Calculated properties

rocksalt AmSb; r2SCAN+rVV10; magnetization M 0.00 Bohr magnetons per atom
La2Zn7Al [P-4m2]; r²SCAN; cell volume per atom 19.5 A^3/atom
VMn11Ga2Al2 [R-3m]; r²SCAN; Mn–Mn nearest-neighbor distance 2.61 angstrom; nearest-neighbour Mn–Ga distance 2.62 angstrom; nearest-neighbour V–Mn distance 2.63 angstrom; nearest-neighbour Mn–Al distance 2.65 angstrom
Gd3 Pt2 Si4 [C2/m]; r²SCAN; cell volume per atom 20.1 A^3/atom
Bi1 Mg2 Pd8 [C2/m]; r²SCAN; mean imaginary part of the interband dielectric function from 800 to 2500 nm 45
Cu2 Mg3 Pd1 [P-3m1]; r²SCAN; volume-normalized absorption cross section of a small nanosphere in water (400–700 nm) 20 μm²/μm³; volume-normalized absorption cross section of a small nanosphere in water (700–1350 nm) 2.2 μm²/μm³
Ag1 Pd4 Pt2 [R-3m]; r²SCAN; bare intraband plasma frequency ħω_p 6.34 eV; minimum Drude plasma frequency over polarization directions 5.14 eV; plasmonic quality factor −ε1/ε2 at 633 nm 0.89; solar absorptance at zero transmittance 25 %; T_lum (film thickness 10 nm) 23 %; hyperbolic spectral bandwidth Δ(ħω) 0.00 eV
LiEu3O4 [Pnma], 151Eu Mössbauer spectrum; r²SCAN; site-averaged isomer shift δIS (rel. to EuF3) -7.1 mm/s
YAB (YAl3(BO3)4); r²SCAN; mean Bader charge on yttrium atoms 2.32 e; mean Bader charge on aluminum atoms 2.61 e; mean Bader charge on boron atoms 2.43 e; mean Bader charge on oxygen atoms -1.66 e
Ca3 Cu11 [Immm]; r²SCAN; bare intraband plasma frequency ħω_p 5.27 eV; minimum Drude plasma frequency over polarization directions 4.18 eV; lowest plasmon excitation energy 7.52 eV; plasmonic quality factor −ε1/ε2 at 633 nm 1.0; solar absorptance at zero transmittance 29 %; T_lum (film thickness 10 nm) 39 %
B1 Li1 S3 [Pnma]; r²SCAN; energy spacing of the two uppermost valence bands 0.10 eV
Ag2 Cr2 Se6 Ti1 [P-31m]; r²SCAN; electron effective mass 1.80 m₀